Compound, Symmetry, Theory, Result, measured
C7H5NO5, P-1, r2SCAN+rVV10, elastic constant (C44) 21.1 GPa; elastic constant (C55) 12.9 GPa; elastic constant (C66) 16.0 GPa; elastic constant (C14) -2.1 GPa; elastic constant (C15) 5.9 GPa; elastic constant (C16) -7.9 GPa, -
RbAuCl4, C2/c, r2SCAN+rVV10, "electrons per atom (filled shells, Rb 4p) 6.0; band centre from the valence band top (filled shells, Rb 4p) -8.37 eV; electrons per atom (filled shells, Au 5d) 9.0; band centre from the valence band top (filled shells, Au 5d) -3.49 eV; electrons per atom (filled shells, Cl 3p) 5.4; band centre from the valence band top (filled shells, Cl 3p) -1.48 eV", -
Sm2EuBeO5, P2_1/c, r²SCAN, mean Bader basin volume (Sm) 14.4 Å³; mean Bader basin volume (Eu) 16.7 Å³; mean Bader basin volume (Be) 1.3 Å³; mean Bader basin volume (O) 12.7 Å³, -
PI3, P6_3, r2SCAN+rVV10, nearest neighbours (P–I) 2.48 Å, -
C10H8N4O14SYb2, C2/c, r2SCAN+rVV10, "electrons per atom (filled shells, Yb 5d) 1.2; band centre from the valence band top (filled shells, Yb 5d) -4.23 eV; electrons per atom (filled shells, Yb 4f) 13; band centre from the valence band top (filled shells, Yb 4f) -1.39 eV; electrons per atom (filled shells, C 2p) 2.3; band centre from the valence band top (filled shells, C 2p) -5.51 eV", -
Na2TlHgCl6, R3, r2SCAN+rVV10, volume 26.0 Å³ per atom, -
Na2Ga2SeS2, C2/m, r²SCAN, hole mass (at 8° from the normal to the ab plane) 0.32 m_e; hole mass (along b) 2.4 m_e; hole mass (at 8° from a) 3.5 m_e, -
VO2, P1, r2SCAN+U, bulk over shear modulus 1.81; longitudinal sound speed 7.73 km/s; transverse sound speed 4.36 km/s; mean sound speed 4.85 km/s; Debye temperature 667 K; minimum lattice thermal conductivity 2.0 W/(m K), VO2 (P21/c): Debye temperature 750 K
HoNi2Si2, I4/mmm, r²SCAN, plasma frequency 5.08 eV; rms Fermi velocity 4.76 ×10⁵ m/s; resistivity times mean free path 10.1 ×10⁻¹⁶ Ω m²; lowest plasma frequency 4.59 eV; highest plasma frequency 5.94 eV; resistivity times mean free path along best axis 8.04 ×10⁻¹⁶ Ω m², -
NaHgGaF6, P-31c, HSE, calculated band gap 5.00 eV, -
CaZnAsF, P4/nmm, r²SCAN, hole mass (in the ab plane) 0.31 m_e, -
C12H14O2, P-1, r2SCAN+rVV10 shifted to the HSE06 gap, calculated onset above band gap 0.10 eV; onset of direct absorption at 10 per μm 3.29 eV; direct absorption at 589 nm 0.00 per μm; efficiency of an ideal solar cell 0.5 μm thick by direct absorption 2.4 %, -
La2Zn2In, Cmmm, r²SCAN, log moment slope with log volume 4.50; hydrostatic bulk modulus 49.9 GPa, -
K2FeF5·H2O, C2/c, r2SCAN+U, volume 13.6 Å³ per atom, -
TlCeI4, C2/m, r2SCAN+rVV10, mean electron mass 23.00 electron masses, -
Sc2FeAu, P4/mmm, r²SCAN, "electrons per atom (filled shells, Sc 3d) 1.9; band centre from the Fermi level (filled shells, Sc 3d) -1.78 eV; electrons per atom (filled shells, Fe 3d) 6.9; band centre from the Fermi level (filled shells, Fe 3d) -1.83 eV; electrons per atom (filled shells, Au 5d) 9.6; band centre from the Fermi level (filled shells, Au 5d) -5.30 eV", -